DFT results

## Be-substituted wurtzite GaN, 18.8% on cation sites, with 6.25% of N sites vacant to compensate, unstressed, disorder represented by a single Ga39Be9N45 quasirandom cell
PBEsol results
remark: the same calculation in r2SCAN+rVV10 missed its lab check
ε∞,⊥: 5.72
high-frequency relative permittivity ε∞ along c: 5.88

## isolated neutral Ca–Au diatomic system, positive sign corresponds to δ+ on Au, lowest electronic state obtained
scalar-relativistic r2SCAN results
dipole moment at a separation of 0.3 Å: 3.02 D
dipole moment at a separation of 0.35 Å: 0.47 D
dipole moment at a separation of 0.4 Å: 1.76 D
dipole moment at a separation of 0.45 Å: -1.13 D
dipole moment at a separation of 0.5 Å: -1.73 D
dipole moment at a separation of 0.6 Å: -4.46 D

## Mo(110) slab with a p(2×1) array of O adatoms in threefold-coordinated hollows (½ monolayer), C atom (bonded to H and 2 C, and to 2 Mo of the surface) of intact adsorbed MgCp2, adsorption density 0.89 nm⁻²
PBEsol ΔSCF on r2SCAN+rVV10 geometries results
remark: not checked against measurements; partly dissociated, with a bond stretched by over 18%
core-level C 1s binding-energy shift (relative to C bonded to H, 2 C and Mg in gaseous MgCp2, after adding the adsorbate-free surface's work function): -0.70 eV

## wurtzite-type AlN with calcium substituted on 16.7% and hafnium on 16.7% of the cation sites, (0001)-oriented film at 0% biaxial strain, single Al32Ca8Hf8N48 special quasirandom structure, monodomain
r2SCAN results
remark: the same calculation in r2SCAN+rVV10 missed its lab check
d33,f (clamped film, out-of-plane): 7.18 pm/V

## Cl substituting for Al at the RuAl(110)/Si-terminated 3C-SiC(111) coincidence interface, areal solute density 1/1.64 nm⁻², commensurate 13:20 surface cells, θ = 16.1°, ε(SiC) = 0.8%, -1.3%
r2SCAN results
remark: not checked against measurements; an idealized interface, with no sites tried inside the SiC; the host has moments that may be an artifact
substitutional-solute segregation energy to the RuAl fracture surface from bulk RuAl (negative for favorable segregation): -3.78 eV

## isolated neutral H–Pd diatomic system, zero of energy at infinitely separated atoms, lowest electronic state obtained
scalar-relativistic MP2 results
remark: not checked against measurements
V(r = 0.25 Å): 603.0 eV
V(r = 0.3 Å): 413.0 eV
V(r = 0.35 Å): 289.2 eV
V(r = 0.4 Å): 204.7 eV
V(r = 0.45 Å): 146.1 eV
V(r = 0.5 Å): 105.2 eV

## aqueous-phase reaction of H3PO4 with GeH2(GeH3)–OH (germanium cluster model) that breaks the Ge–O bond, 3 extra explicit H2O, [etchant] = 1 M, associative pathway
PBE0-D3(BJ)/SMD//B3LYP-D4 results
remark: this method missed its lab check
ΔG‡ at 25 °C (maximum rise in G from the reactants or any prior minimum): 46.3 kJ/mol
lg(k/s⁻¹) per bond from Eyring theory at 25 °C and c(etchant) = 1 mol/L: 4.7

## a-MoO3 surface (4.1 OH nm⁻²) representing the native oxide of molybdenum, reaction Mo(cht)(CO)3 → Mo(cht)(CO)2* + CO (Mo(cht)(CO)3 = tricarbonyl(cycloheptatriene)molybdenum), supercell area of 1.46 nm²
rev-vdW-DF2//r2SCAN+rVV10 results
remark: r2SCAN+rVV10 missed its lab check on barriers; from a constrained structure, not a true saddle; one patch of a glass that a learned potential made
TS energy relative to separated reactants: -0.59 eV

## gaseous MnBr(CO)5, name: bromopentacarbonylmanganese
r2SCAN-D4//ωB97X-D3(BJ) results
remark: not checked against measurements; the double hybrid and the other functionals disagree
vertical ionization potential: 8.72 eV
VEA: 0.89 eV

## indium gallium oxide (amorphous, 1 In per 1 Ga), In atom (neighbours O at 2.03, 2.07 and 2.08 Å; nearest metal Ga at 2.93 Å; 1.49 Å from the defect) with the most spin in its sphere at an O vacancy (charge +1; the missing O was bonded to 1 In and 2 Ga; nearest metals In at 1.5 Å, Ga at 1.8 Å, Ga at 3.5 Å, Ga at 3.5 Å and In at 3.5 Å)
HSE06 on r2SCAN geometries results
remark: a learned potential made the glass; this form is never the stable one in HSE06
s contribution to the local spin moment in the PAW sphere: 0.089 electrons
spin-up minus spin-down p occupancy of the atom's PAW sphere: 0.091 electrons
nd↑ − nd↓ in the atom's PAW sphere: 0.013 electrons

## a free-standing (001) film of 6 cation layers cut from anatase (I41/amd) TiO2, 2×2 cell, with 3 HCl taken up on each face per 57 Å² cell
LDA on r2SCAN+rVV10 geometries results
remark: not checked against measurements; sensitive to the arrangement of H
magnitude of the vacuum potential step across the slab: 0.03 eV

## carbon (space group Fd-3m), hydrogen hopping between interstitial positions, path: the lowest for long-range travel, charge -1
PBEsol results
remark: the same calculation in r2SCAN missed its lab check
lowest principal value of the elastic dipole difference, saddle point minus orientation-averaged ground state (positive = expansive): -17.7 eV
middle eigenvalue of ΔP = P_saddle − ⟨P_ground state⟩, with ⟨ ⟩ the average over orientations (positive for lattice expansion): -5.9 eV
max. principal value of the migration dipole tensor, transition state minus orientational average of the ground state (> 0 for expansion): 18.6 eV

## gas-phase dissociative ionization e⁻ + ZnMe → Zn + CH3⁺ + 2 e⁻
ωB97M-V//ωB97X-D3(BJ) results
remark: not checked against measurements
thermochemical onset at 0 K: 10.38 eV

## F in place of one Ti atom 5.1 Å below the Si/Ti-terminated TiSi(210) surface, axes b < c < a, F relaxes off the site
r2SCAN+rVV10 on rescaled rev-vdW-DF2 geometries results
remark: the same calculation in rev-vdW-DF2 missed its lab check on pure metals
reaction energy for substituting F for Ti, consuming HF(g) and yielding ½ H2(g) and Ti(s): 4.13 eV

## amorphous In-Ga-Zn oxide (In:Ga:Zn = 4:2:3), Zn atom (bonded to 3 O; 3.78 Å from the defect) at an O vacancy (charge 0; the missing O was bonded to 2 In and 2 Zn; nearest metals In at 2.1 Å, Zn at 2.1 Å, Zn at 2.6 Å, In at 3.2 Å and In at 3.5 Å)
r2SCAN results
remark: such values missed their lab check; a learned potential made the glass; it may ionize in a larger cell; includes a lasting rearrangement of the glass
C_Q(⁶⁷Zn): 50.3 MHz
η (EFG): 0.19

## amorphous SiO2 with 4.1 OH per nm², surface O atom (bonded to Si, and to Hf of the adsorbate; 0.4 Å below the adsorbate-free surface's top heavy atom) beside the adsorbed product of the step O-H* + O-Hf(NEtMe)3* → (O)2Hf(NEtMe)2* + HNEtMe (earlier: Hf(NEtMe)4 binds at O-H and loses NEtMe as HNEtMe), coverage 0.69 per nm²
r2SCAN+rVV10 results
remark: one small patch, and a learned potential made the glass; the surface is metastable, as it has a lower form; the product may have lower forms
length of the O–Si bond: 1.60 angstrom
bond length between surface O and adsorbate Hf: 2.01 angstrom

## CH3NH2 adsorbed on Al/Co-terminated CoAl(110)
optB88-vdW//rev-vdW-DF2 results
remark: the same calculation in rev-vdW-DF2 missed its lab check
adsorption energy E_ads (negative = bound): -1.10 eV
E_form (ref. CH4(g), NH3(g), H2(g)): -0.07 eV

## the reaction Rh(EtCp)(cod)(g) + 9/4 CH3OH(g) → Rh(s) + 15/2 C2H4(g) + 9/4 CO(g), cod: 1,5-cyclooctadiene
RPBE//rev-vdW-DF2 results
remark: this method missed its lab check, putting depositions too far uphill
ΔEel for the reaction: 4.06 eV
reaction free energy at 200 °C with each gas at 1 bar: -1.92 eV
reaction free energy at 300 °C with each gas at 1 bar: -3.03 eV
reaction free energy at 400 °C with each gas at 1 bar: -4.13 eV

## 4H-SiC (space group P63mc), Er on C's site, on the 2a site with 4 Si neighbours at a mean 1.89 Å
r2SCAN with HSE06 band edges results
remark: this method missed its lab check on levels
no-phonon line energy for hole trapping by the defect in charge state -1: 2.57 eV
structural relaxation energy after a defect of charge -1 captures a hole: 0.31 eV
⟨ħω⟩ (h⁺ capture, initial q = -1): 66 meV
lower bound on the Huang–Rhys factor S for hole capture in charge state -1: 4.7
classical activation energy for non-radiative capture of a hole by the defect with charge -1: 4.08 eV
full width at half maximum of the emission band at 300 K for hole capture at charge -1: 0.37 eV

## 22° (10 -9 -1 7)/(5 -11 6 7) asymmetric GB in hcp Ru
RPBE results
remark: not checked against measurements
grain-boundary energy γGB: 1.85 J/m^2

## Al2O3 on In-terminated InP(001), O atom (bonded to 1 Al at 1.76 Å and 1 In at 2.14 Å with an angle of 103°; 0.2 Å into the amorphous Al2O3 from the interface) in a stack
HSE06 results
remark: one small model of the interface
net charge on O from ground-state IAO population analysis: -0.88 e

## Ru2Al3 (space group I4/mmm), Os2Al3 structure, under uniaxial tensile stress along [001]
RPBE results
tensile stress (true) at 15% extension: 14.3 GPa
tensile stress (true) at 17.5% extension: 14.3 GPa
tensile stress (true) at 18.8% extension: 14.2 GPa
tensile stress (true) at 20% extension: 13.8 GPa

## SiO2 on Si3N4, Si atom (bonded to 3 N at 1.76 to 1.80 Å and 1 Si at 2.42 Å; 1.6 Å from the defect's centre; 5.9 Å into the amorphous Si3N4 from the interface) at an N vacancy (charge +1; 4.6 Å into the amorphous Si3N4 from the interface) in a stack
PBEsol ΔSCF on HSE06 geometries results
remark: atoms' shifts narrowly missed their lab check; one small model of the interface; the frozen core made Si's shifts 12% too large in test molecules
ΔEB(Si 2p) referenced to the average line position inside the a-Si3N4 layer without the defect: -0.03 eV
silicon 2p chemical shift excluding final-state screening, referred to the average photoemission line inside the amorphous Si3N4 film without the defect: 0.29 eV
Si 2p CLS, screening part (ref. mean line inside defect-free a-Si3N4): -0.32 eV

## a-In–Ga–Zn–O with cation ratio In:Ga:Zn = 2:2:1, In atom (bonded to 5 O at 2.04 to 2.30 Å), pristine structure from quench run 5
LAK on r2SCAN geometries results
remark: such values missed their lab check, which had only other elements; a learned potential made the glass
¹¹⁵In quadrupolar coupling constant C_Q: -145 MHz